First-principles data

We ran r²SCAN on Mg substituting for Ir at the Σ3 (111)[1-10] symmetric tilt grain boundary in CsCl-type IrAl (one solute atom per 0.62 nm²) (remark: not checked against measurements) and found that its ΔE$_{seg}$ for the lowest-energy segregation site, bulk IrAl substitutional reference (negative = attractive) is -0.85 eV.